First-principles data

aqueous cleavage of the Si-As bond of SiH2(OH)-AsH2 (a cluster model of arsenic-doped silicon) by F⁻ with NH4⁺, 3 additional explicit water molecules, 1 M preassociated etchant, associative pathway
functional: r²SCAN-D4/SMD//B3LYP-D4
remark: this method missed its lab check; the change with temperature is unreliable
log10 of the Eyring rate per bond in s⁻¹ (80 °C, 1 mol/L of preassociated etchant): 5.7

Ge vacancy near the interface of HfO2/SiO2 on Si0.75Ge0.25(001) strained in-plane to Si, 7.3 Å from interface 4 toward the Si0.75Ge0.25 bulk, bottom (001) Si0.75Ge0.25/SiO2 boundary, bonds to 1 Ge + 3 Si
functional: HSE06
remark: one site in one model; the defect moves or rebonds away from this site
net spin moment (charge state -1): 1 μB
shortest distance across the vacancy, Si-Si (charge state -1): 2.41 Å
largest Hirshfeld spin of one atom, on Ge (charge state -1): 0.36 μB

HZO [No. 4], Na-on-Zr substitution (Na_Zr), chemically ordered alloy
functional: HSE06
highest stable charge: 1 e
lowest stable charge: -3 e

m-hafnium oxide, Sr–Cu defect pair (Sr_Hf–Cu_i), charge 0, spin 1/2, about C1 symmetry, nucleus: O with 1 Cu at 1.91 Å, 2 Hf at 2.04 to 2.14 Å and 1 Sr at 2.36 Å, 1.91 Å from the atom with the most spin
functional: DD-PBE0 on HSE06 geometries
isotropic ¹⁷O hyperfine coupling a: -39.3 MHz
axial ¹⁷O hyperfine coupling b (A∥ = a + 2b): -16.3 MHz
quadrupole coupling eQVzz/h of ¹⁷O: -4.33 MHz
net spin on the atom (in its Voronoi cell): 0.091 electrons

diamond (carbon), substitutional Te impurity (Te_C), 1 × 10²⁰ cm⁻³ defects in the +1 charge state, 1 unpaired electron each, excluding scattering by free carriers
functional: HSE06 (partly with r²SCAN force constants) + T-matrix and Boltzmann transport
remark: the same calculation in r2SCAN missed its lab check on dopants that give free carriers; leaves out scattering by the defect's spin or reorientation; from a small supercell, whose images affect the defect strongly
lattice thermal conductivity at 300 K (with only the defect's mass change): 557 W/(m K)
lattice thermal conductivity at 300 K (with only the defect's force-constant change): 472 W/(m K)

gaseous LaH(OiPr)2, name: hydridodiisopropoxolanthanum
functional: G0W0@ωB97X-D3(BJ)//ωB97X-D3(BJ)
remark: not checked against measurements
binding energy of occupied level 13 (counted from the highest, with levels of like energy grouped): 25.0 eV
binding energy of occupied level 14 (counted from the highest, with levels of like energy grouped): 25.4 eV
binding energy of occupied level 15 (counted from the highest, with levels of like energy grouped): 25.5 eV
binding energy of occupied level 16 (counted from the highest, with levels of like energy grouped): 29.7 eV

cation–anion codoped Pca2₁ Hf0.5Zr0.5O2 (Al on 6.25% of cation sites, Cl on 3.12% of anion sites), fully relaxed, single Hf15Zr15Al2O62Cl2 SQS
functional: r²SCAN+rVV10
effective coordination number of Al: 5.3
mean bond length of Al: 1.926 Å
effective coordination number of Hf: 6.5
mean bond length of Hf: 2.125 Å
effective coordination number of Zr: 6.4
mean bond length of Zr: 2.138 Å

elementary step BH3* → BH2* + H* on F-covered Rh(111) with 11.9 preadsorbed F atoms per nm², slab area 1.01 × 10⁻¹⁴ cm² per cell
functional: RPBE//rev-vdW-DF2
remark: not checked against measurements
reaction energy (each species adsorbed separately): 0.26 eV

Al substituting for Si at the coincidence interface of tetragonal MoSi2(110) with Ta-terminated WC-type TaN(0001), solute coverage 1 atom per 0.71 nm², 4:9 coincidence cell, 0.1° rotation, TaN strained 2.8% and 2.5%
functional: r2SCAN
remark: not checked against measurements; an idealized interface, with no sites tried inside the TaN; the host has moments that may be an artifact; the conductor would break within itself first
free-surface segregation energy from a substitutional site in bulk MoSi2 (negative if bound) (solute on the TaN fracture surface): 0.52 eV

4H-silicon carbide [No. 186], Ru interstitial (Ru_i), 4H polytype, charge +1, spin 1/2, about Cs symmetry, nucleus: C with 4 Si at 1.86 to 1.98 Å and 1 Ru at 2.35 Å, 2.35 Å from the atom with the most spin
functional: DD-PBE0 on HSE06 geometries
remark: rough, as it's sensitive to the k-mesh
isotropic ¹³C hyperfine coupling a: 25.4 MHz
axial ¹³C hyperfine coupling b (A∥ = a + 2b): 5.46 MHz

P on N's site in free-standing monolayer ZrNCl (β)
functional: dielectric-dependent range-separated hybrid r²SCAN
remark: one charge is never the lowest in HSE06 (negative U); such values missed their lab check
transition level above valence band (+2/+1): 2.35 eV
transition level below conduction band (+2/+1): 1.53 eV
transition level relative to the vacuum level (+2/+1): -5.62 eV
transition level above valence band (+1/0): 1.34 eV
transition level below conduction band (+1/0): 2.54 eV
transition level relative to the vacuum level (+1/0): -6.63 eV

CH3CH2I(ad) → C2H5(ad) + I(ad) on Cp/Mo(110) (Cp precoverage 2.3 × 10¹⁴ cm⁻²), slab area 1.75 × 10⁻¹⁴ cm² per cell
functional: rev-vdW-DF2
remark: this method missed its lab check on clean surfaces' barriers; the clean surface's cell may differ in width
energy of the transition state less that on the clean surface, both relative to the gas: 0.11 eV

substitutional Ni at the Σ5(210)[001] symmetric tilt grain boundary in fcc Cu, 1 Ni/(0.14 nm² GB), tension ⊥ GB, T = 0 K, fixed lateral cell, 30-site bicrystal, min. width 3.6 Å, GB–GB distance 12 Å, ε vs. clean bicrystal length, tension > 0
functional: RPBE
remark: the boundary hardly binds this guest, so it's unlikely to reach this coverage
normal stress (at 16.5% strain): 14.4 GPa

β-Si3N4 (0001) with surface densities of 6.0 nm⁻² for OH and 6.0 nm⁻² for NH, C atom (in C12H33N4Zr; bonded to 2 H, N and C; C-N 1.45 Å, C-C 1.52 Å; one of 3 alike) of reacted Zr(NEtMe)4 (turned into C12H33N4Zr (with H from the slab, on O)), surface concentration Γ = 0.67 nm⁻²
functional: r²SCAN on r²SCAN+rVV10 geometries
remark: the surface is metastable, as it has a lower form; other products may be lower
Bader charge of C (ground state): 0.46 e
Bader charge of C (with the core hole, counting its charge): -0.72 e
adsorbate's gain of Bader electrons with the core hole (which overstates the charge transfer): 0.07
range of the initial-state C 1s shifts over the like atoms (highest less lowest): 0.19 eV

titanium trialuminide [No. 139], free-standing 1.83 nm thick (112) film, D0_22 structure, 8 atomic layers thick
functional: r2SCAN
remark: magnetic here, unlike the bulk, perhaps spuriously; functionals differ widely on its moments
density of states at the Fermi level: 0.435 states/(eV atom)

rhombohedral lanthanum aluminate, La vacancy defect (Vac_La), net magnetization 5 μB (q = +2), 4 μB (q = +1)
functional: HSE06
remark: such values missed their lab check
effective phonon energy (charge +2, along the +2/+1 configuration coordinate): 23 meV
relaxation energy (charge +1, from the geometry of charge +2): 0.98 eV
Huang Rhys factor (charge +1, from the geometry of charge +2): 29
effective phonon energy (charge +1, along the +2/+1 configuration coordinate): 26 meV
emission width at 0 K (electron capture at charge +2): 0.42 eV

amorphous GaZnO_x (Ga/Zn = 1/5), Zn atom (bonded to 4 O at 1.95 to 1.99 Å), quenched sample no. 3, free of defects
functional: HSE06 on r²SCAN geometries
remark: such values missed their lab check; a learned potential made the glass
quadrupole coupling C_Q of ⁶⁷Zn: 7.4 MHz

N vacancy with added O near the interface of Si3N4 on the polar faces of Al0.25Ga0.75N, depth 1.4 Å in Al0.25Ga0.75N from interface 1 between metal-polar (0001) Al0.25Ga0.75N and Si3N4
functional: HISS
remark: one site in one model; shallow levels aren't counted
stable charge with the Fermi level at the VBM of Al0.25Ga0.75N: 1 e
stable charge with the Fermi level at the CBM of Al0.25Ga0.75N: -1 e

a 3-atom Nb cluster on bare tetragonal W2N(001), of the β-Mo2N type, lowest form found, unreacted with the surface
functional: PBEsol
remark: the same calculation in r2SCAN+rVV10 missed its lab check; rests on an intact structure that is metastable against reacting with the surface; the surface is metastable, as it has a lower form
binding energy per atom against isolated adatoms (positive if bound): 0.47 eV
energy to detach one atom as an isolated adatom: 0.91 eV
energy per atom relative to the bulk metal: 0.83 eV

gaseous WCpH2, name: (cyclopentadienyl)dihydridotungsten
functional: G0W0@ωB97X-D3(BJ)//ωB97X-D3(BJ)
remark: not checked against measurements; a ground state's spin is unsure
binding energy of occupied level 7 (counted from the highest, with levels of like energy grouped): 10.3 eV
binding energy of occupied level 8 (counted from the highest, with levels of like energy grouped): 10.6 eV
binding energy of occupied level 9 (counted from the highest, with levels of like energy grouped): 10.8 eV
binding energy of occupied level 10 (counted from the highest, with levels of like energy grouped): 11.1 eV
binding energy of occupied level 11 (counted from the highest, with levels of like energy grouped): 14.0 eV
binding energy of occupied level 12 (counted from the highest, with levels of like energy grouped): 14.3 eV

osmium monosilicide [No. 221], free-standing 0.76 nm thick (111) film, 9 atomic planes, top and bottom surfaces terminated by silicon
functional: RPBE on rescaled r²SCAN geometries
remark: not checked against measurements
excess energy over the bulk crystal (0 K, surplus atoms referred to diamond Si): 0.276 eV/atom
excess energy per nominal surface area (0 K, surplus atoms referred to diamond Si): 1.30 J/m²

wurtzite AlN [P63mc], Gd on Al's site, neutral
functional: PBEsol (partly with r²SCAN force constants) + T-matrix
remark: not checked against measurements
lowest resonant phonon-scattering frequency (sharp or broad, from the scattering phase shifts): 2.8 THz

amorphous InGaO_x (In/Ga = 1/1), Ga atom (bonded to 4 O; 3.98 Å from the defect) at an O vacancy (charge +2; the missing O was bonded to 1 In and 2 Ga; nearest metals Ga at 2.2 Å, Ga at 2.3 Å, In at 2.5 Å, Ga at 2.8 Å and Ga at 3.6 Å)
functional: r2SCAN
remark: such values missed their lab check; a learned potential made the glass
quadrupole coupling C_Q of ⁷¹Ga: 8.3 MHz
field-gradient asymmetry η: 0.77

intermediate of the proton-transfer (protolysis) reaction Mo(CH2CHCH2)4 + HI → Mo(CH2CHCH2)3I + CH3CHCH2 in the gas phase, multiplicity = 1, with the newly formed H-C bond, the pre-existing Mo-C bond and no other reacting bond
functional: PW6B95-D3(BJ)//ωB97X-D3(BJ)
remark: not checked against measurements
enthalpy at 298 K relative to the separated reactants: 20.7 kJ/mol

a-TeO2, reaction Te-O + NH3 → Te-NH2 + H-O of one molecule with one Te-O bond, at one 1.84 Å bond picked for a low transition state, with the attacked Te bonded to 4 O, and the leaving O to 1 Te
functional: r²SCAN on r²SCAN+rVV10 geometries
remark: not checked against measurements; a learned potential made the glass
energy of the molecule beside the bond before it reacts (relative to the free gas and the empty glass): 0.41 eV

Al(C2H5)2 on the Al-terminated (10-11) surface of Ni2Al3
functional: r²SCAN+rVV10//rev-vdW-DF2
remark: the same calculation in rev-vdW-DF2 missed its lab check
formation energy (against Al(s), CH4(g) and H2(g)): 1.97 eV

alpha-cristobalite SiO2 (101) surface carrying 4.9 × 10¹⁴ single silanols/cm², band of the Si-O stretch of OH bonded to Si (mixed with the bend of OH bonded to Si; motion of the slab's own bonds; 5 modes per cell) at the reacting site before the step O-H* + Hf(MeCp)2Me(OMe) → O-Hf(MeCp)Me(OMe)* + MeCpH, computational cell 1.6 nm² in area
functional: r²SCAN+rVV10
remark: not checked against measurements
infrared intensity (per cell, field normal to the surface): 370 km/mol

aqueous Si-O hydrolysis of low-k OSG (cluster model Si(CH3)(OH)2-OSiH3), extra explicit H2O: 6, medium: pure water, mechanism: associative
functional: ωB97M-V/SMD//B3LYP-D4
remark: this method missed its lab check
gas-phase electronic part of the Gibbs energy barrier at 25 °C: 13.6 kJ/mol
continuum solvation part of the Gibbs energy barrier at 25 °C: 22.9 kJ/mol
zero-point part of the Gibbs energy barrier at 25 °C: 11.0 kJ/mol
thermal enthalpy part of the Gibbs energy barrier at 25 °C: -7.8 kJ/mol
entropic (-TΔS) part of the Gibbs energy barrier at 25 °C: 64.0 kJ/mol

an O vacancy with 2 N in place of 2 O beside it near the interface of monoclinic HfO2(001) on amorphous SiO2, 0.2 Å into the monoclinic HfO2 from interface 1
functional: HSE06
remark: one site in one model; a metastable level; involves a charge at which two N have bonded as N2 or its anion; the defect moves or rebonds away from this site; includes a wider rearrangement of the stack; this method missed its lab check
transition level above valence band of monoclinic HfO2 (+3/+2): 2.04 eV
transition level above valence band of monoclinic HfO2 (+2/+1): 2.95 eV

the aqueous half-reaction [WOF3(H2O)2] + e⁻ ⇌ [WF3(OH)2(H2O)]⁻
functional: r²SCAN-D4/SMD//B3LYP-D4 with no outer waters and a literature proton hydration energy
remark: the same calculation in ωB97M-V/SMD missed its lab check; the method's mean absolute error on like measurements is 0.26 V; a species may have a lower form
standard reduction potential vs SHE: -1.24 V

Al2O3 on Al0.25Ga0.75N(0001), N dangling bond (backed by two Ga and one Al) with S in place of the N (charge 0; 0.6 Å into the Al0.25Ga0.75N from the interface at the N face (000-1) of Al0.25Ga0.75N; nearest its centre are S at 0.0 Å, Al at 2.2 Å and Ga at 2.3 Å) in a stack
functional: PBEsol on HSE06 geometries
remark: atoms' shifts narrowly missed their lab check; one small model of the interface; the glass has partly ordered
initial-state Al 2p binding-energy shift caused by the defect (one atom 2.2 Å from the defect's centre): 0.14 eV
initial-state Ga 2p binding-energy shift caused by the defect (mean over 2 atoms 2.3 Å from the defect's centre): 0.22 eV
initial-state O 1s binding-energy shift caused by the defect (one atom 2.9 Å from the defect's centre): -0.20 eV
initial-state O 1s binding-energy shift caused by the defect (one atom 3.0 Å from the defect's centre): -0.16 eV
initial-state N 1s binding-energy shift caused by the defect (mean over 4 atoms 3.2 Å from the defect's centre): 0.00 eV
initial-state O 1s binding-energy shift caused by the defect (one atom 3.2 Å from the defect's centre): -0.10 eV

single Zn atom adsorbed on monolayer MoTe2
functional: r²SCAN+rVV10
distance to the nearest Te atom (at its lowest site): 3.44 Å
height above the clean surface's outermost atom (at its lowest site): 2.77 Å
Bader charge (at its lowest site): 0.04 e
magnitude of its Hirshfeld spin moment (at its lowest site): 0.00 μB